DD-r2SCANH with spin-orbit coupling gives monoclinic ordered Hg0.5Cd0.5O in C2/m an excess of the least direct gap over the band gap by DD-r2SCANH of 0.02 eV. DD-r2SCANH with spin-orbit coupling predicts that wurtzite MgSe in P63mc has an excess of the least direct gap over the band gap by DD-r2SCANH of 0.00 eV. DD-r2SCANH with spin-orbit coupling predicts that Ga2SbP in P-4m2 has an excess of the least direct gap over the band gap by DD-r2SCANH of 0.00 eV. DD-r2SCANH with spin-orbit coupling predicts that orthorhombic ZnGa2GeN4 in Pmn21 has an excess of the least direct gap over the band gap by DD-r2SCANH of 0.00 eV. DD-r2SCANH with spin-orbit coupling predicts that cubic Cs2CdFe(CN)6 in Fm-3m has an excess of the least direct gap over the band gap by DD-r2SCANH of 0.21 eV. DD-r2SCANH with spin-orbit coupling gives monoclinic Ag2P3 in C2/m an excess of the least direct gap over the band gap by DD-r2SCANH of 0.54 eV. DD-r2SCANH with spin-orbit coupling predicts that Lu3TaO7 in C2221 has an excess of the least direct gap over the band gap by DD-r2SCANH of 0.13 eV. DD-r2SCANH with spin-orbit coupling gives NaNbS2 in P63/mmc an excess of the least direct gap over the band gap by DD-r2SCANH of 0.63 eV. DD-r2SCANH with spin-orbit coupling predicts that Au2O(SeO3)2 in Pba2 has an excess of the least direct gap over the band gap by DD-r2SCANH of 0.01 eV. DD-r2SCANH with spin-orbit coupling predicts that orthorhombic ordered Mg0.75Zn0.25Te in Pmn21 has an excess of the least direct gap over the band gap by DD-r2SCANH of 0.00 eV. DD-r2SCANH with spin-orbit coupling gives wolframite-type ScTaO4 in P2/c an excess of the least direct gap over the band gap by DD-r2SCANH of 0.00 eV. DD-r2SCANH gives monoclinic C2H2N6 in P21/c an excess of the least direct gap over the band gap by DD-r2SCANH of 0.00 eV. DD-r2SCANH with spin-orbit coupling predicts that trigonal BaMg2Sb2 in P-3m1 has an excess of the least direct gap over the band gap by DD-r2SCANH of 0.87 eV. DD-r2SCANH with spin-orbit coupling predicts that K2Ag2GeSe4 in Fddd has an excess of the least direct gap over the band gap by DD-r2SCANH of 0.04 eV. DD-r2SCANH predicts that orthorhombic AlSiP3 in Pnma has an excess of the least direct gap over the band gap by DD-r2SCANH of 1.02 eV. DD-r2SCANH with spin-orbit coupling gives CaGa2S4 in Cccm an excess of the least direct gap over the band gap by DD-r2SCANH of 0.12 eV. DD-r2SCANH with spin-orbit coupling predicts that HfZrO4 in P21/c has an excess of the least direct gap over the band gap by DD-r2SCANH of 0.00 eV. DD-r2SCANH with spin-orbit coupling gives wurtzite-derived Zn2PN3 an excess of the least direct gap over the band gap by DD-r2SCANH of 0.80 eV. DD-r2SCANH with spin-orbit coupling predicts that rhombohedral Se in R-3 has an excess of the least direct gap over the band gap by DD-r2SCANH of 0.22 eV. DD-r2SCANH with spin-orbit coupling predicts that orthorhombic PbTi2O6 in Pbcn has an excess of the least direct gap over the band gap by DD-r2SCANH of 0.09 eV. DD-r2SCANH with spin-orbit coupling predicts that orthorhombic La2Zn2O5 in Pnma has an excess of the least direct gap over the band gap by DD-r2SCANH of 0.00 eV. DD-r2SCANH with spin-orbit coupling gives monoclinic La2(CN2)3 in C2/m an excess of the least direct gap over the band gap by DD-r2SCANH of 0.04 eV. DD-r2SCANH with spin-orbit coupling predicts that delafossite CuInO2 in R-3m has an excess of the least direct gap over the band gap by DD-r2SCANH of 0.93 eV.